DFT results

| Crystal | Symmetry | Functional | Elastic constant C33 [GPa] | Elastic constant C44 [GPa] | Elastic constant C66 [GPa] |
|---|---|---|---|---|---|
| V₂AlC MAX phase | - | HSEsol | 364 | 170 | 145 |
| NbSe₃ | P2₁/m | HSE06+D3 | 128 | 42.2 | 31.5 |
| skutterudite RhSb₃ | - | HSEsol | 220 | 58.1 | 58.1 |
| NbIr | P4/mmm | revPBE+D3 | 487 | 162 | 57.3 |
| LaPdBi | F-43m | optB88-vdW | 125 | 27.2 | 27.2 |
| CuSe₃Br | Pmna | DFT (r2SCAN) | 47.4 | 13.9 | 6.0 |
| ReO3-type ScF₃ | - | r2SCAN0 | 269 | 19.4 | 19.4 |
| strontianite (SrCO₃) | - | DFT (LDA) | 123 | 42.6 | 29.8 |